Formula  Space group  Method  Adsorption energy of the undissociated H₂ molecule with the r²SCAN meta-GGA [eV]
MgZn₄Se₅(210) surface  #82  r2SCAN meta-GGA  -0.12
Co₃Ni₇(112̄) surface  #12  r2SCAN meta-GGA  -0.30